DFT results

[DFT-r2SCAN] RhPt14Sb (Cmmm): electrons per atom (filled shells, Sb 5p) = 3.1, band centre from the Fermi level (filled shells, Sb 5p) = -5.60 eV
[r²SCAN+rVV10] Bi2InSe4 (R-3m): electrons per atom (filled shells, Se 4p) = 4.5, band centre from the Fermi level (filled shells, Se 4p) = -3.43 eV
[DFT-r2SCAN] LaRhGa2 (Cmmm): electrons per atom (filled shells, Ga 4s) = 1.1, band centre from the Fermi level (filled shells, Ga 4s) = -6.53 eV, electrons per atom (filled shells, Ga 4p) = 2.1, band centre from the Fermi level (filled shells, Ga 4p) = -2.59 eV
[DFT-r2SCAN] LaNiAl9 (P6_3/mmc): electrons per atom (filled shells, La 5d) = 2.2, band centre from the Fermi level (filled shells, La 5d) = -2.63 eV, electrons per atom (filled shells, La 4f) = 0.2, band centre from the Fermi level (filled shells, La 4f) = -1.29 eV, electrons per atom (filled shells, Ni 3d) = 8.9, band centre from the Fermi level (filled shells, Ni 3d) = -3.06 eV
[DFT-r2SCAN] Sc2WRu3 (Cmmm): electrons per atom (filled shells, Sc 3d) = 1.8, band centre from the Fermi level (filled shells, Sc 3d) = -2.53 eV, electrons per atom (filled shells, W 5d) = 4.7, band centre from the Fermi level (filled shells, W 5d) = -3.65 eV, electrons per atom (filled shells, Ru 4d) = 7.4, band centre from the Fermi level (filled shells, Ru 4d) = -2.83 eV
[DFT-r2SCAN] Y2NiAuC (P4/mmm): electrons per atom (filled shells, C 2p) = 3.5, band centre from the Fermi level (filled shells, C 2p) = -3.50 eV
[r²SCAN+rVV10] Cs2Sb2Se5 (P-1): electrons per atom (filled shells, Cs 5p) = 6.0, band centre from the valence band top (filled shells, Cs 5p) = -8.35 eV, electrons per atom (filled shells, Sb 5s) = 1.8, band centre from the valence band top (filled shells, Sb 5s) = -8.69 eV, electrons per atom (filled shells, Sb 5p) = 2.6, electrons per atom (filled shells, Se 4p) = 4.6
[DFT-r2SCAN] Sc5RhPd2 (Pbam): electrons per atom (filled shells, Sc 3d) = 1.8, band centre from the Fermi level (filled shells, Sc 3d) = -1.89 eV, electrons per atom (filled shells, Rh 4d) = 8.4, band centre from the Fermi level (filled shells, Rh 4d) = -2.97 eV, electrons per atom (filled shells, Pd 4d) = 9.3, band centre from the Fermi level (filled shells, Pd 4d) = -3.65 eV
[DFT-r2SCAN] CuZnAuF6 (C2/c): electrons per atom (filled shells, Cu 3d) = 9.1, band centre from the valence band top (filled shells, Cu 3d) = -1.82 eV, electrons per atom (filled shells, Zn 3d) = 9.9, band centre from the valence band top (filled shells, Zn 3d) = -4.34 eV, electrons per atom (filled shells, Au 5d) = 9.2, band centre from the valence band top (filled shells, Au 5d) = -2.23 eV
[r²SCAN+rVV10] RbTiTe2 (C2/c): electrons per atom (filled shells, Rb 4p) = 6.0, band centre from the valence band top (filled shells, Rb 4p) = -11.60 eV, electrons per atom (filled shells, Ti 3d) = 2.8, band centre from the valence band top (filled shells, Ti 3d) = -1.51 eV, electrons per atom (filled shells, Te 5s) = 1.8, band centre from the valence band top (filled shells, Te 5s) = -10.61 eV
[r²SCAN+rVV10] C9H6OS (Pc): electrons per atom (filled shells, S 3p) = 3.9, band centre from the valence band top (filled shells, S 3p) = -3.00 eV
[r²SCAN+rVV10] C12H14CuO7P2 (C2/c): electrons per atom (filled shells, Cu 3d) = 9.2, band centre from the valence band top (filled shells, Cu 3d) = -2.00 eV, electrons per atom (filled shells, H 1s) = 0.6, band centre from the valence band top (filled shells, H 1s) = -6.21 eV, electrons per atom (filled shells, C 2p) = 2.9, band centre from the valence band top (filled shells, C 2p) = -4.51 eV
[r²SCAN+U] MgV4O10 (P-1): electrons per atom (filled shells, V 3d) = 2.9, band centre from the valence band top (filled shells, V 3d) = -4.18 eV, electrons per atom (filled shells, O 2p) = 4.8, band centre from the valence band top (filled shells, O 2p) = -3.82 eV
[DFT-r2SCAN] Zr5Ge2Si2 (Cmce): electrons per atom (filled shells, Si 3p) = 3.0, band centre from the Fermi level (filled shells, Si 3p) = -3.07 eV
[DFT-r2SCAN] Y2Nb3Si4 (P4_12_12): electrons per atom (filled shells, Y 4d) = 2.3, band centre from the Fermi level (filled shells, Y 4d) = -2.33 eV, electrons per atom (filled shells, Nb 4d) = 4.4, band centre from the Fermi level (filled shells, Nb 4d) = -2.13 eV, electrons per atom (filled shells, Si 3p) = 2.9, band centre from the Fermi level (filled shells, Si 3p) = -2.99 eV
[r²SCAN+U] BiCrGeO5 (P-1): electrons per atom (filled shells, Bi 6s) = 1.8, band centre from the valence band top (filled shells, Bi 6s) = -8.97 eV, electrons per atom (filled shells, Bi 6p) = 1.3, band centre from the valence band top (filled shells, Bi 6p) = -4.49 eV, electrons per atom (filled shells, Cr 3d) = 4.0, band centre from the valence band top (filled shells, Cr 3d) = -2.24 eV
[DFT-r2SCAN] BaAlPaO5 (C2/c): electrons per atom (filled shells, Ba 5p) = 5.9, band centre from the valence band top (filled shells, Ba 5p) = -10.18 eV, electrons per atom (filled shells, Al 3p) = 0.7, band centre from the valence band top (filled shells, Al 3p) = -2.57 eV, electrons per atom (filled shells, Pa 6d) = 1.6, band centre from the valence band top (filled shells, Pa 6d) = -2.77 eV
[r²SCAN+rVV10] CsI2 (C2/m): electrons per atom (filled shells, Cs 5p) = 6.0, band centre from the valence band top (filled shells, Cs 5p) = -7.52 eV, electrons per atom (filled shells, I 5p) = 5.4, band centre from the valence band top (filled shells, I 5p) = -1.40 eV
[DFT-r2SCAN] Au2BiP2 (Cmcm): electrons per atom (filled shells, Au 5d) = 9.5, band centre from the Fermi level (filled shells, Au 5d) = -4.97 eV, electrons per atom (filled shells, Bi 6s) = 1.9, band centre from the Fermi level (filled shells, Bi 6s) = -11.03 eV, electrons per atom (filled shells, Bi 6p) = 3.2, band centre from the Fermi level (filled shells, Bi 6p) = -2.90 eV
[DFT-r2SCAN] TlPrMo2O8 (Pbcn): electrons per atom (filled shells, Tl 6s) = 1.9, band centre from the valence band top (filled shells, Tl 6s) = -1.91 eV, electrons per atom (filled shells, Tl 6p) = 0.4, band centre from the valence band top (filled shells, Tl 6p) = -2.75 eV, electrons per atom (filled shells, Pr 5d) = 1.1, band centre from the valence band top (filled shells, Pr 5d) = -3.08 eV
[DFT-r2SCAN] BaPt3GeSb (Cmcm): electrons per atom (filled shells, Ba 5p) = 6.0, band centre from the Fermi level (filled shells, Ba 5p) = -13.98 eV, electrons per atom (filled shells, Pt 5d) = 9.2, band centre from the Fermi level (filled shells, Pt 5d) = -3.26 eV, electrons per atom (filled shells, Ge 4s) = 1.5, band centre from the Fermi level (filled shells, Ge 4s) = -9.63 eV
[DFT-r2SCAN] Sr3Zn9In2 (Immm): electrons per atom (filled shells, Zn 3d) = 10, band centre from the Fermi level (filled shells, Zn 3d) = -7.47 eV, electrons per atom (filled shells, In 5s) = 1.6, band centre from the Fermi level (filled shells, In 5s) = -5.67 eV, electrons per atom (filled shells, In 5p) = 3.3, band centre from the Fermi level (filled shells, In 5p) = -2.78 eV
[r²SCAN+rVV10] La4SnSbSe2 (P2/m): electrons per atom (filled shells, Sn 5p) = 3.0, band centre from the Fermi level (filled shells, Sn 5p) = -1.24 eV, electrons per atom (filled shells, Sb 5s) = 1.5, band centre from the Fermi level (filled shells, Sb 5s) = -9.10 eV, electrons per atom (filled shells, Sb 5p) = 3.7, band centre from the Fermi level (filled shells, Sb 5p) = -2.26 eV
[DFT-r2SCAN] Rb2AuF4 (P4/mmm): electrons per atom (filled shells, Rb 4p) = 6.0, band centre from the valence band top (filled shells, Rb 4p) = -9.60 eV, electrons per atom (filled shells, Au 5d) = 9.1, band centre from the valence band top (filled shells, Au 5d) = -3.44 eV, electrons per atom (filled shells, F 2p) = 5.7, band centre from the valence band top (filled shells, F 2p) = -3.82 eV
[DFT-r2SCAN] Nd3Pd6Sb5 (Pmmn): electrons per atom (filled shells, Sb 5p) = 3.5, band centre from the Fermi level (filled shells, Sb 5p) = -3.44 eV
[DFT-r2SCAN] Ba2In3Al4Sn (P-4m2): electrons per atom (filled shells, Al 3p) = 2.2, band centre from the Fermi level (filled shells, Al 3p) = -3.21 eV, electrons per atom (filled shells, Sn 5s) = 1.4, band centre from the Fermi level (filled shells, Sn 5s) = -7.41 eV, electrons per atom (filled shells, Sn 5p) = 2.8, band centre from the Fermi level (filled shells, Sn 5p) = -3.26 eV
[r²SCAN+U+rVV10] MnMo2O8 (P-1): electrons per atom (filled shells, Mn 3d) = 4.7, band centre from the valence band top (filled shells, Mn 3d) = -3.81 eV, electrons per atom (filled shells, Mo 4d) = 3.3, band centre from the valence band top (filled shells, Mo 4d) = -3.85 eV, electrons per atom (filled shells, O 2p) = 4.7, band centre from the valence band top (filled shells, O 2p) = -2.42 eV
[DFT-r2SCAN] Hf6PdIn2 (P-62m): electrons per atom (filled shells, In 5p) = 2.5, band centre from the Fermi level (filled shells, In 5p) = -2.49 eV
[DFT-r2SCAN] ScZr5Al6 (Immm): electrons per atom (filled shells, Sc 3d) = 1.9, band centre from the Fermi level (filled shells, Sc 3d) = -1.66 eV, electrons per atom (filled shells, Zr 4d) = 3.2, band centre from the Fermi level (filled shells, Zr 4d) = -1.74 eV, electrons per atom (filled shells, Al 3p) = 2.3, band centre from the Fermi level (filled shells, Al 3p) = -2.63 eV
[r²SCAN+U] BaMn3Ti18O38 (P-1): electrons per atom (filled shells, O 2p) = 5.0, band centre from the valence band top (filled shells, O 2p) = -5.16 eV
[r²SCAN+rVV10] Ba2AuTe3 (Cmcm): electrons per atom (filled shells, Te 5p) = 5.0, band centre from the Fermi level (filled shells, Te 5p) = -1.81 eV
[DFT-r2SCAN] TaMnRuGe (F-43m): electrons per atom (filled shells, Ta 5d) = 3.9, band centre from the valence band top (filled shells, Ta 5d) = -3.67 eV, electrons per atom (filled shells, Mn 3d) = 6.1, band centre from the valence band top (filled shells, Mn 3d) = -1.73 eV, electrons per atom (filled shells, Ru 4d) = 7.4, band centre from the valence band top (filled shells, Ru 4d) = -3.57 eV